{"formula": "rhombohedral P₃SSc₈Te₃", "sg": "R-3m", "case": "neutral Te on the Sc site (Te_Sc) (5-fold site), supercell size: 30 atoms, reference: pure elements", "xc": "r²SCAN", "E_f [eV]": -1.2}
{"formula": "orthorhombic CCr₃N", "sg": "Cmcm", "xc": "r²SCAN", "lattice parameter along the a axis [Å]": 2.770, "cell length b [Å]": 9.179, "lattice constant c [Å]": 6.828, "D_calc [g/cm³]": 6.964, "mean NN distance [Å]": 1.960, "shortest interatomic contact [Å]": 1.928}
{"formula": "Ni2SiO4", "sg": "Fd-3m", "case": "Sn substituting for Ni, 1 in 8", "xc": "HSE", "calculated largest energy gap near the Fermi level [eV]": 1.552, "calculated energy separation between the highest filled and lowest empty states [eV]": 1.384, "total spin moment per cell [Bohr magnetons]": 14, "largest local magnetic moment (spin contribution) [Bohr magnetons]": 1.728}
{"formula": "cubic InLaMgSr", "sg": "F-43m", "case": "(110) surface plane, 11.2 Å thick layer", "xc": "r²SCAN", "vacuum work function [eV]": 3.2}